First-principles data

[a calculation of effective masses (r²SCAN on HSE06's structure, without spin-orbit coupling)] Y2(CN2)3 (R-3c): separation ΔE between the top valence band and the next lower band at the hole band edge = 0.06 eV
[a calculation of effective masses (r²SCAN on HSE06's structure, without spin-orbit coupling)] Cd1 O4 Sb2 (P42/mbc, tetragonal): separation ΔE between the top valence band and the next lower band at the hole band edge = 0.16 eV
[r²SCAN+rVV10] Be4 Mg1 S3 Se2 (Imm2, orthorhombic): separation ΔE between the top valence band and the next lower band at the hole band edge = 0.54 eV, minimum splitting between the top two valence bands near the VBM = 0.23 eV, splitting between the spin-up and spin-down valence band maxima = 0.00 eV
[a calculation of effective masses (r²SCAN on HSE06's structure, without spin-orbit coupling)] silicon carbide (P63, hexagonal): separation ΔE between the top valence band and the next lower band at the hole band edge = 0.30 eV
[a calculation of effective masses (r²SCAN on HSE06's structure, without spin-orbit coupling)] gamma-silicon nitride (Fd-3m, cubic): separation ΔE between the top valence band and the next lower band at the hole band edge = 0.48 eV
[r2SCAN] Ba1 O4 Pb3 (P-62c, hexagonal): separation ΔE between the top valence band and the next lower band at the hole band edge = 0.00 eV
[a calculation of effective masses (r²SCAN on HSE06's structure, without spin-orbit coupling)] Ba2 Hf1 O6 Sn1 (Fm-3m, cubic): separation ΔE between the top valence band and the next lower band at the hole band edge = 0.00 eV
[a calculation of effective masses (r²SCAN on HSE06's structure, without spin-orbit coupling)] Ge2 O6 Sn1 (P42/mnm, tetragonal): separation ΔE between the top valence band and the next lower band at the hole band edge = 0.80 eV
[r2SCAN] Ba1 O3 Pb2 (P-3, trigonal): separation ΔE between the top valence band and the next lower band at the hole band edge = 0.92 eV
[a calculation of effective masses (r²SCAN on HSE06's structure, without spin-orbit coupling)] Hf1 O4 Pb2 (P42/mbc, tetragonal): separation ΔE between the top valence band and the next lower band at the hole band edge = 0.10 eV
[a calculation of effective masses (r²SCAN on HSE06's structure, without spin-orbit coupling)] B1 Li1 S4 Zn2 (Pmc21, orthorhombic): separation ΔE between the top valence band and the next lower band at the hole band edge = 0.04 eV
[r2SCAN] AgAl3AsPS2 (Pmc21): separation ΔE between the top valence band and the next lower band at the hole band edge = 0.09 eV, minimum splitting between the top two valence bands near the VBM = 0.06 eV, splitting between the spin-up and spin-down valence band maxima = 0.00 eV